Calculated properties

cubic Ge (110)/perovskite YScO$_{3}$ (001) by r²SCAN+rVV10 -> interface separation energy 1.54 J/m², minimum interfacial distance 1.93 angstrom, interfacial dipole energy 1.41 eV
α-Al (110)/sillenite Bi$_{12}$SiO$_{20}$ (110), fit 3 by r²SCAN+rVV10 -> minimum interfacial distance 1.73 angstrom, interfacial dipole energy 0.500 eV
MgI2 on MoSi2N4 by r²SCAN+rVV10 -> areal binding energy 13.3 meV Å⁻², separation between the two sheets 3.58 angstrom, interface dipole potential step 0.0392 eV
tetragonal CdSnAs$_{2}$ (110)/tetragonal InGaAs$_{2}$ (100) [zincblende (110)] by r²SCAN+rVV10 -> interface separation energy 1.42 J/m², minimum interfacial distance 2.43 angstrom, interfacial dipole energy -0.143 eV